DFT results

VBO4 (I-4) / r²SCAN / incompressibility 20 GPa
Cd4SeS3 (Pmn21) / r²SCAN / r2SCAN high-frequency relative permittivity 5.63
Au2NiGe (P21), no spin / r²SCAN / density 13.80 g/cm^3 / energy of cohesion 3.92 eV atom⁻¹ / DOS at EF 0.292 per eV per atom
AlGa2Ta (I4/mmm) / r²SCAN / incompressibility 142 GPa
Y3AsS3 (Pm-3m) / HSE06 / theoretical direct gap Eg^dir 1.05 eV / theoretical band gap including spin-orbit coupling 0.98 eV
Sn4Ni (P3_121), (10-11) surface, non-spin-polarized / r²SCAN / surface energy σ 0.38 J m⁻²
LiMgHf2B5 (R-3m) / r²SCAN / incompressibility 94 GPa
Ac3KGeTe3 (I4_132) / a fit to the RPA's screening (on r2SCAN's bands) / screening parameter μ 1.16 Å⁻¹
KSiH3S (C2/m) / HSE06 / atomic volume 21.3 Å^3/atom
Na3CaPt6B2 (P6/mmm), face: (0 0 1) / a learned potential, on slabs that it relaxed and DFT didn't / ⟨γ⟩_Wulff (MLIP-relaxed slabs, not DFT-relaxed) 1.07 J m⁻² / fractional contribution of the dominant facet family to the Wulff surface area, using MLFF-relaxed rather than DFT-relaxed slabs 31 % / equilibrium morphology flatness from MLFF-optimised slabs without DFT re-optimisation 1.88 / elongation of the equilibrium crystal shape from slabs relaxed with a machine-learned potential rather than DFT 1 / Wulff shape sphericity (MLIP-relaxed slabs, no DFT relaxation) 0.90 / {001} contribution to the surface area of the equilibrium crystal shape (ECS), from slabs optimized with an ML potential rather than DFT 30 %
Ta3NbSi2 (Cmmm), (131) surface / r²SCAN / WF 4.37 eV
Bi4Hg4Pt5 (R-3m) / r²SCAN / formation energy per atom -0.15 eV atom⁻¹
BaCuSi (P63/mmc), (10-13) surface / r2SCAN+rVV10 / WF 2.62 eV
TcAl6InAg8F32 (P-1) / r²SCAN / formation energy per atom -2.72 eV atom⁻¹
BeLi4O3 (P-1) / r²SCAN / G 65 GPa / E 156 GPa
Cd4Te3S (I-42m), (110) surface / r2SCAN+rVV10 / surface energy σ 0.40 J m⁻²